DFT results

Compound & Space group & System & Method & Remark & Calculated E_gap [eV] \\
\hline
HfTiZnIn & P4mm & (001)-plane biaxial strain: +2.4% & HSE06 & - & 0.00 \\
Mg2RuGa3 & R-3m & - & HISS & - & 0.00 \\
YNi2GeSb & I4mm & - & PBEsol+DMFT & - & 0.00 \\
In6NbSbTe4 & C2/m & - & AM05 & - & 0.00 \\
Al4NP3 & Amm2 & - & HSE12 & - & 0.72 \\
NaSrInF6 & P312 & - & HSE06 & doubtful: two programs disagree under PBEsol & 7.76 \\
RbVBr6 & C2/m & - & PBEsol & - & 0.17 \\
CaMgO2 & P4/nmm & - & LDA & - & 2.94 \\
Sc2InN3 & Immm & +1.6% biaxial strain in the (010) plane & TASK & - & 1.98 \\
Ca2GeO4 & Pbam & - & HSE06 & - & 4.59 \\
GaAl4N2As3 & I-4m2 & - & rVV10 & - & 0.00 \\
As4S3O & P1 & (001)-plane biaxial strain: +3% & N12-SX & - & 0.86 \\